DFT results

A C atom (bonded to H, C and N; one of 2 alike) of intact adsorbed imidazole on 2×1-reconstructed Si(100) slab with both atoms of every dimer singly Cl-terminated (coverage 0.85 per nm²) was studied in PBEsol ΔSCF on r2SCAN+rVV10 geometries (remark: a bond of the surface opens; less sure, as electrons probably drifted into a level that the hole pulls down), where its EB(C 1s) (adsorbate-free surface E_vac = 0, calibrated to one experimental line) equals 291.72 eV. Within r²SCAN, GaAs (F-43m) with Sn replacing 3.12% of the Ga atoms (6.9×10²⁰ cm⁻³) (periodic array of neutral dopants, at the undoped r2SCAN lattice, no spin-orbit coupling) (remark: the same calculation in HSE06 missed its lab check; the sampled k-points may miss some valleys) is found to have an EF − EV of 1.608 eV, a doping-induced increase in optical bandgap of 0.733 eV, an optical effective mass of electrons m*_opt of 0.204 m_0 and an unscreened plasma frequency of 2.15 eV. an isolated pair of neutral Ni and Cd atoms (lowest electronic state found, relative to the separate atoms) was studied in scalar-relativistic ωB97M-V (remark: not checked against measurements), where its interaction energy at a separation of 0.7 Å equals 609.4 eV, its interaction energy at a separation of 0.8 Å equals 367.7 eV, its interaction energy at a separation of 0.9 Å equals 231.8 eV, its interaction energy at a separation of 1 Å equals 148.5 eV, its interaction energy at a separation of 1.1 Å equals 95.77 eV and its interaction energy at a separation of 1.2 Å equals 61.75 eV. rock-salt lutetium monotelluride (r2SCAN structure) was studied in HSE06 + Boltzmann transport with a constant mean free path (remark: not checked against measurements; without dispersion, so weakly bound layers or chains may lie too far apart; the lattice has imaginary phonons at 295 K in one or more functionals), where its three-axis average of the transverse orbital MR at a field-mean free path product of 100 T nm equals 0.82 %, its three-axis average of the transverse orbital MR at a field-mean free path product of 1000 T nm equals 13 %, its longitudinal orbital magnetoresistance Δρ/ρ at Bℓ = 100 T nm, averaged over three axes equals 0.42 % and its longitudinal orbital magnetoresistance Δρ/ρ at Bℓ = 1000 T nm, averaged over three axes equals 2.8 %. thermal ALD of Ru on Ru(0001) using Ru(MeCp)2 followed by CH₃CH₂OH (doses: 10 Pa for 2 s then 100 Pa for 10 s, with 5 s purges) was studied in a mean-field microkinetic model on optB88-vdW//rev-vdW-DF2 (worse than guessing on published processes) (remark: this model missed its lab check; the model has no sink for the precursor's carbon, so any that stays limits growth; no growth of Ru, with solid C favoured; that may be false, as this functional puts deposition too far uphill), where its net growth per cycle of ruthenium at a deposition temperature of 100 °C equals 0.00 atoms/nm², its net growth per cycle of ruthenium at a deposition temperature of 200 °C equals 0.00 atoms/nm², its net growth per cycle of ruthenium at a deposition temperature of 300 °C equals 0.00 atoms/nm² and its net growth per cycle of ruthenium at a deposition temperature of 400 °C equals 0.00 atoms/nm². Within DFT-LDA, rutile TiO2 with 4 Al for Ti and 2 O vacancies in 16 formula units (lowest arrangement found, stress-free, space group C2/m, the ideal rutile cell's axes a ≤ b) (remark: not checked against measurements) is found to have a lattice parameter along the a axis of 4.508 Å, a cell parameter along the b axis of 4.529 Å, a c-axis lattice constant of 2.907 Å, a formula-unit volume of 29.64 Å3 and a maximum deviation from 90° of the angles between lattice vectors of 2.6 °. An In atom (bonded to 6 O; 3.29 Å from the defect) at interstitial H (charge -1; as H on metal; nearest metals Ga at 1.7 Å, Zn at 1.7 Å, Ga at 3.0 Å, In at 3.3 Å and Ga at 3.4 Å) in non-crystalline InGaZnO₄ was studied in LAK on r2SCAN geometries (remark: such values missed their lab check, which had only other elements; a learned potential made the glass; the structure isn't a minimum in HSE06; usually not the lowest form at this charge), where its nuclear quadrupole interaction constant C_Q(¹¹⁵In) equals 124 MHz. Within r²SCAN, an In atom (bonded to 6 O; 3.20 Å from the defect) at interstitial H (charge +1; as a hydroxyl; nearest metals Zn at 2.3 Å, Zn at 2.5 Å, In at 2.5 Å, In at 2.7 Å and In at 2.9 Å) in amorphous InGaZnO_x (In/Ga/Zn molar ratio 5/1/6) (remark: such values missed their lab check, which had only other elements; a learned potential made the glass) is found to have a nuclear quadrupole interaction constant C_Q(¹¹⁵In) of 244 MHz and an asymmetry parameter η of the electric field gradient tensor of 0.85. the elementary step Si₂H₆* + * → SiH₃SiH₂* + H* on Cu(111) was studied in optB88-vdW//rev-vdW-DF2 (remark: the same calculation in rev-vdW-DF2 missed its lab check; an adsorbate has partly split; it probably has a faster way to split), where its activation energy from the adsorbed reactant equals 0.18 eV. Within RPBE ΔSCF on r2SCAN+rVV10 geometries, a C atom (bonded to 3 H and C) of intact adsorbed EtSH on bare NiSi(010), in the setting Pnma, whose b is the shortest axis (coverage 0.89 per nm²) (remark: not checked against measurements; the thin slab distorts; the surface is metastable, as it has a lower form; at best metastable, as a reacted form is lower; the hole is probably overscreened in this small cell) is found to have a core-level C 1s binding-energy shift (relative to C bonded to 3 H and C in gaseous EtSH, after adding the adsorbate-free surface's work function) of -1.14 eV. wurtzite ZnO with La on 4.17% of the cation sites and compensating vacancies on 2.08% of the cation sites (stress-free, one quasi-random Zn45La2O48 cell) was studied in GGA-PBEsol (remark: not checked against measurements), where its static dielectric constant perpendicular to c at fixed strain equals 11.36 and its low-frequency dielectric constant for E ∥ c, clamped cell equals 11.80. WZ AlN(0001) between (0001)-oriented zirconium plates with no voltage across them (8 cation planes thick, hcp Zr strained to fit the film, single domain, at the interface that the polarization points toward) was studied in r2SCAN+rVV10 (remark: not checked against measurements; an electrode reconstructed; an interface reacted), where its area-normalised count of contacts from film aluminum to electrode zirconium equals 36.0 per nm², its shortest contact distance between film Al and electrode Zr atoms equals 3.04 Å and its mean separation of film Al and electrode Zr atoms in contact across the interface equals 3.04 Å. Within PBE0-D3(BJ)//ωB97X-D3(BJ), the dissociation of an isolated HfBr₃ molecule into HfBr₂ and Br⁻ upon capture of a free electron (remark: not checked against measurements) is found to have a thermodynamic threshold (T = 0 K) of 1.30 eV. A complex of Zr at the Al position and a N vacancy (Zr_Al–V_N) in wurtzite aluminum nitride (in its lowest form at each charge) was studied in r²SCAN (remark: not checked against measurements), where its minimum eigenvalue of the elastic dipole tensor P(q = -1), electron chemical potential at the VBM (positive for a defect that expands the host) equals 2.1 eV, its intermediate principal double-force moment of the defect (elastic dipole, positive = expansive), charge -1, Fermi level at the top of the valence band equals 12.2 eV and its largest principal value of the elastic dipole tensor in charge state -1 with the Fermi level at the VBM (positive for lattice expansion) equals 16.4 eV. the gas-phase dissociation MoO2Me → MoO2 + CH3 was studied in ωB97M-V//ωB97X-D3(BJ) (remark: not checked against measurements), where its ΔE_diss(0 K) equals 3.00 eV. Within harmonic transition-state theory on rev-vdW-DF2, *Hf(NH₂)Cl₂ → *Hf(NH₂)Cl + *Cl on the Hf/N-terminated HfN(100) facet (remark: this method missed its lab check on barriers; the program warned about an electronic state) is found to have a common logarithm of the rate constant of the back reaction in s⁻¹ per site, at 300 °C and unit coverages of 8.9. A surface Rh atom (bonded to 9 Rh, and to Cl of the adsorbate; level with the adsorbate-free surface's top heavy atom; one of 2 alike) beside reacted AlCl3 (split into AlCl2 (on Rh) and Cl (on Rh)) on bare Rh(111) (coverage 1.01 per nm²) was studied in PBEsol ΔSCF on r2SCAN+rVV10 geometries (remark: its lab check passed, but had no case like this; other products may be lower), where its Rh 3d5/2 core-electron binding energy (CEBE) from EF on a scale anchored to one measured line equals 306.90 eV and its Rh 3d5/2 BE shift from the substrate signal equals -0.32 eV. Within DD-PBE0 on HSE06 geometries, a Ge vacancy (V_Ge) in zinc-blende Si₀.₅Ge₀.₅ (an ordered alloy, charge -2, spin 1, about D2d symmetry, nucleus: Ge with 4 Si at 2.40 to 2.42 Å, 6.37 Å from the atom with the most spin, mean of 4 alike) (remark: a lower, rearranged state exists; the state is in doubt) is found to have an atomic spin population (Voronoi partitioning) of 0.015 electrons. the third transition state in the aqueous cleavage of the Si-O bond of SiH(OSiH3)2-OSiH3 (a cluster model of hydrogen silsesquioxane) by HF (3 further explicit waters, etchant at 1 mol/L, associative path; at this point: Si-O breaks) was studied in B3LYP-D4/C-PCM, where its Si–O(leaving group) distance equals 2.223 Å and its absolute value of the imaginary frequency equals 72 cm^-1. Within r2SCAN+rVV10 with HSE06 band edges, O at the S position (O_S) in 2H-molybdenum disulfide is found to have a sole stable charge state of 0.00 e. Within r2SCAN ΔSCF on HSE06 geometries, an O atom (bonded to 3 Ga at 1.83 to 1.93 Å; 2.2 Å into the β-Ga2O3 from the interface) in a stack of amorphous-SiO₂/β-Ga₂O₃(010) stack (remark: atoms' shifts narrowly missed their lab check; one small model of the interface) is found to have an O 1s binding energy shift with respect to the average peak position within the β-Ga₂O₃ of 0.00 eV. O interstitial in amorphous In-Ga-Zn-O (In:Ga:Zn = 1:4:1) (at a site where it rests at charge 0 as a peroxide ion, with O bonded to Ga at 1.85 Å, and O bonded to Ga at 1.87 Å, Ga at 2.26 Å) was studied in r²SCAN (remark: a learned potential made the glass; not checked against measurements, and a related check on crystals missed; a single hole may be bound too weakly; one site in one model; includes a lasting rearrangement of the glass; a lower form of another sort isn't counted), where its effective electron correlation energy (U) equals -0.75 eV. Within CCSD(T)//PBE0-D3(BJ), the gas-phase reaction Si(OMe)4 + NH3 → Si(NH2)(OMe)3 + MeOH (remark: not checked against measurements) is found to have a ΔrH(298 K) of 51.5 kJ/mol. the reaction V(OH)₂⁺(g) → V(OH)(g) + OH⁺(g) was studied in ωB97M-V//ωB97X-D3(BJ) (remark: not checked against measurements), where its E_diss at 0 K equals 10.54 eV. Within transition-state theory on RPBE//r2SCAN+rVV10, the reaction SiH3* → SiH2* + H* (decomposition of an adsorbed fragment; the group's H moves to a surface Si atom that is three or more bonds from its site, and its Si atom bonds to a surface Si atom that is two bonds from its site) at the two atoms of one dimer (Si-SiH3 and Si-H) on Si(001)-2×1 surface with a single subsurface P atom beneath the reactive site, otherwise clean (2.36 nm² cell) (remark: r2SCAN+rVV10 missed its lab check on barriers; a bare dimer is flat rather than buckled in some state; a lower path may exist; its electronic state is in doubt) is found to have a lg(k/s⁻¹) at 400 °C of 5.2, a lg(k/s⁻¹) at 600 °C of 6.9, a lg(k/s⁻¹) at 800 °C of 8.0 and a lg(k/s⁻¹) at 1000 °C of 8.8. A C atom (bonded to H, O and 2 C) of intact adsorbed iPrOH on clean NiAl(110) (coverage 1.08 per nm²) was studied in r2SCAN ΔSCF on r2SCAN+rVV10 geometries (remark: not checked against measurements; the hole is probably overscreened in this small cell), where its core-level C 1s binding-energy shift (relative to C bonded to H, O and 2 C in gaseous iPrOH, after adding the adsorbate-free surface's work function) equals -0.49 eV and its final-state (screening) part of the C 1s shift (relative to C bonded to H, O and 2 C in gaseous iPrOH, after adding the adsorbate-free surface's work function) equals -2.22 eV. Within RPBE//rev-vdW-DF2, the reaction SiH3OC(CH3)(CHC(CH3)(O))* → acac* + SiH3* on Mo(321) (acac: acetylacetonate) (remark: it probably has a faster way to split) is found to have an Ea,app (from the gas-phase reactant) of -2.08 eV. Hf₀.₅Zr₀.₅O₂ with the monoclinic P21/c structure and 6.25% cationic substitution by Si (stress-free, one quasi-random Hf15Zr15Si2O64 cell) was studied in r2SCAN+rVV10, where its effective coordination of Si atoms equals 4.4, its average length of bonds to Si equals 1.720 Å, its effective coordination of Hf atoms equals 6.5, its average length of bonds to Hf equals 2.116 Å, its effective coordination of Zr atoms equals 6.5 and its average length of bonds to Zr equals 2.128 Å. thermally activated (plasma-free) ALD of Al₃Sc on Al₃Sc(111) exposing both Al and Sc, exposures in the order ScI₃, AlI₃, H₂ (doses: 10 Pa for 2 s then 100 Pa for 10 s then 100 Pa for 10 s, with 5 s purges) was studied in a mean-field microkinetic model on optB88-vdW//rev-vdW-DF2 (worse than guessing on published processes) (remark: this model missed its lab check; no growth of Al3Sc, with solid ScI3 favoured; that may be false, as this functional puts deposition too far uphill), where its net growth per cycle of aluminum at a deposition temperature of 100 °C equals 0.00 atoms/nm², its net growth per cycle of scandium at a deposition temperature of 100 °C equals 0.00 atoms/nm², its net growth per cycle of aluminum at a deposition temperature of 200 °C equals -0.036 atoms/nm² and its net growth per cycle of scandium at a deposition temperature of 200 °C equals -0.012 atoms/nm². Within r²SCAN, an O atom (bonded to 4 In; 3.91 Å from the defect) at an O vacancy (charge 0; the missing O was bonded to 2 In and 2 Ga; nearest metals In at 2.1 Å, In at 2.1 Å, Ga at 2.1 Å, Ga at 2.4 Å and In at 3.5 Å) in amorphous InGaZnO_x (In/Ga/Zn molar ratio 3/2/1) (remark: not checked against measurements; a learned potential made the glass; with the core hole its sign may differ) is found to have an initial-state O 1s binding energy relative to the average for oxygen in the defect-free film of -0.53 eV and an O 1s BE shift (initial state only, same atom, defective minus pristine) of -0.07 eV. The reaction MoCp2H2 → MoH2(C5H5)* + C5H5* (MoCp2H2 = bis(cyclopentadienyl)dihydridomolybdenum) at a full inhibitor layer of aniline (bound by aniline → C6H6N* + ½ H2; 4.5 per nm²) on bare TiN(100) (1.78 nm² cell) was studied in optB88-vdW//r2SCAN+rVV10 (remark: not checked against measurements; from a constrained structure, not a true saddle; its electronic state is in doubt; the inhibitors move aside, over an unknown barrier), where its activation barrier relative to the adsorbed state equals 4.46 eV. Within scalar-relativistic r2SCAN, an isolated N⁰–Ta⁰ atom pair (lowest electronic state found, spin-unrestricted) is found to have a total spin squared ⟨S²⟩ at an interatomic distance of 0.2 Å of 0.00, a total spin squared ⟨S²⟩ at an interatomic distance of 0.25 Å of 0.00, a total spin squared ⟨S²⟩ at an interatomic distance of 0.3 Å of 0.00, a total spin squared ⟨S²⟩ at an interatomic distance of 0.35 Å of 0.00, a total spin squared ⟨S²⟩ at an interatomic distance of 0.4 Å of 0.00 and a total spin squared ⟨S²⟩ at an interatomic distance of 0.45 Å of 0.00.